Calculated properties

We ran PBE on In6PNAs2Sb2 [P1, No. 1] and found that its alloy formation enthalpy from the Cm parent compounds In3PAsSb and In3NAsSb is 6.132 meV atom⁻¹.